Computed values

Within revTPSS, SrPb2Se3 [Immm] is found to have a volume of 29.9 Å³ per atom. C8H10INO [P-1, No. 2] was studied in rVV10, where its volume equals 10.3 Å³ per atom.